{"compound": "Cs₂K₂Mg₄P₃Sb", "space_group": "I4mm", "method": "MS2", "calculated lowest direct band-gap energy E_dir [eV]": 1.722}